Simulation summary

β-Ga2O3, silicon substitutional on gallium next to a magnesium substitutional on gallium (Si_Ga–Mg_Ga), charge +1, spin 1/2, on the Ga site with 4 O at a mean 1.84 Å and the Ga site with 6 O at a mean 2.00 Å, about C1 symmetry, nucleus: O with 2 Ga at 1.92 to 2.09 Å and 1 Mg at 2.14 Å, with the most spin | HSE06 | integrated p spin density inside the atomic PAW sphere 0.698 electrons
baddeleyite (ZrO2), hydrogen in an interstitial position next to an yttrium substitutional on zirconium (H_i–Y_Zr), charge +1, spin 1/2, about C1 symmetry, nucleus: O with 3 Zr at 2.14 to 2.17 Å and 1 O at 2.31 Å, 2.31 Å from the atom with the most spin | HSE06 (remark: a lower, rearranged state exists) | integrated p spin density inside the atomic PAW sphere 0.368 electrons
α-Al2O3 in R-3c, rhombohedral, oxygen vacancy next to a gallium substitutional on aluminum (V_O–Ga_Al), charge +1, spin 1/2, about C1 symmetry, nucleus: O with 3 Al at 1.85 to 1.98 Å and 1 Ga at 2.03 Å, 2.03 Å from the atom with the most spin | HSE06 (remark: this charge is never the stable one) | integrated p spin density inside the atomic PAW sphere 0.035 electrons
wurtzite AlN, beryllium substitutional on aluminum next to a beryllium substitutional on aluminum (Be_Al–Be_Al), charge -1, spin 1/2, about Cs symmetry, nucleus: N with 1 Be at 1.77 Å and 2 Al at 1.88 Å, with the most spin | HSE06 | integrated p spin density inside the atomic PAW sphere 0.492 electrons